formula & symmetry & theory & remark & ΔH$_{mix}$ relative to Bi$_3$Te$_4$ (R-3m) and Bi$_3$S$_4$ (R-3m) [meV atom⁻¹] \\
\hline
Bi$_6$Te$_3$S$_5$ & Cm, no. 8 & rev-vdW-DF2 & doubtful: the cell and its end members may not have kept one structure & 15.04 \\